With r²SCAN, we obtain for URe2 (Cmcm) a U local moment of 1.63 μB. With r²SCAN, we obtain for Al6NbZr (P4/mmm, tetragonal) a bulk elastic modulus of 122 GPa. With r²SCAN, we obtain for Ti3VRh2 (Cmmm) a worst-axis ρ_0λ of 37.9 ×10⁻¹⁶ Ω m². With r²SCAN, we obtain for PtPuGeH (P-6m2, hexagonal) a cell volume per atom of 16.0 Å³/atom. With HSE06, we obtain for Fr2NaCrH6 (P-3m1) a calculated minimum direct band gap of 4.72 eV and a calculated band gap with SOC of 4.71 eV. With r2SCAN+U+rVV10, we obtain for WTlBr6 (C2/c, monoclinic) a mean atomic spin moment of tungsten including its induced spin density of 1 μB. With r2SCAN+rVV10, we obtain for MnCuBaTe3 (Cmcm, orthorhombic) an electronic density of states N(E_F) with SO coupling of 0.48 per eV per atom. Calculations on Al2Ga4Ba3 (C2/m, monoclinic) with r²SCAN yield a mean imaginary part of the interband dielectric function from 800 to 2500 nm of 20.